Simulation summary

compound, symmetry, case, functional, remark, substitution energy [eV]
copper(III) oxide (Cu2O3), Fdd2, "cadmium incorporated on the copper sublattice, 1 in 12", rMS-RPBEl, doubtful: it includes the strain energy of another functional's geometry, 0.14
Fe11Si5, Pm-3m, "Sb substituting for Fe (next to 8 Fe), 1 in 22", PBEsol, -, 1.99
ZrInSeS, R3m, "W substituting for Zr, 1 in 7", HSE06, "doubtful: the cells may differ in a second way, such as a distortion that only some of them made, so their differences needn't come from the stated change", 3.35
ScSbSeTe2, -, "As substituting for Se in a sheet, 1 in 4", r²SCAN, -, 1.91
Sr4SbTe3, Pm-3m, "Pb substituting for Sb, 1 in 4", MACE-MPA-0 (machine-learned potential), -, 1.23
rutile GeO2, P42/mnm, "Cu substituting for Ge, 1 in 8", PBEsol, -, 5.29
TaNbAsP, Cc, "Si substituting for As (site 1 of 2), 1 in 8", N12, -, 0.58
InAl2BP4, Amm2, "zinc incorporated on the boron sublattice, 1 in 4", r2SCAN+D3(BJ)-ATM, -, -1.45
SrCaPb2Te4, P2/m, "aluminum incorporated on the lead sublattice (site 1 of 2), 1 in 8", MACE-MPA-0 (machine-learned potential), -, 1.11
Si5CGe4, P1, "antimony incorporated on the germanium sublattice (site 4 of 4), 1 in 12", PET-OMAD-S (machine-learned potential), -, 1.01
TiW3, R-3m, "rhenium incorporated on the tungsten sublattice, 1 in 24", HSE06, -, -0.79
1T-hafnium ditelluride, -, "lead incorporated on the hafnium sublattice, 1 in 9", LDA, doubtful: it includes the strain energy of another functional's geometry, 2.66